{"formula": "Pnma SrGd2O4(001) on Pca21 HfO2(110)", "xc": "r2SCAN+rVV10 with HSE06 band edges", "remark": "4f levels left out", "barrier height for holes going from SrGd₂O₄ to HfO₂ [eV]": 0.636, "barrier height for electrons going from HfO₂ to SrGd₂O₄ [eV]": -0.317}
{"formula": "layered hexagonal MgMoN₂ (0001) on high-temperature hexagonal BaAl₂O₄ (0001)", "xc": "r2SCAN+rVV10", "work of separation [J/m^2]": 3.23, "shortest nearest-neighbour distance across the interface [Å]": 2.06, "interfacial dipole shift [eV]": 0.879}
{"formula": "AlIn₂N₃", "sg": "Cmc2₁", "xc": "r2SCAN+rVV10", "formation enthalpy [eV atom⁻¹]": -0.65}
{"formula": "3C-Ag (110) on orthorhombic LaGaO₃ (100)", "xc": "r2SCAN+rVV10", "remark": "this method failed a lab check: work of separation", "work of separation [J/m^2]": 0.976}